Calculated properties

cubic GaN, doped with 10^15.8 cm⁻³ Mg, grown at 900 °C with anion share 1 and 10^0 bar of hydrogen, annealed at 900 °C / r2SCAN (remark: hydrogen from H2 or its compound with the anion, whichever gives it the lower chemical potential) / Fermi level at 300 K 0.250 eV / acceptor ionization energy 0.127 eV